First-principles data

antipolar o-Hf0.5Zr0.5O2 (Pbca) with Ce substituted at 6.25% of the cation sites, clamped to the polar phase's (111) plane at -3% biaxial strain, in its own lowest orientation, one quasi-random Hf15Zr15Ce2O64 cell; r2SCAN (remark: not checked against measurements); relative energy with respect to the ferroelectric Pca2_1 film: -10.9 meV per formula unit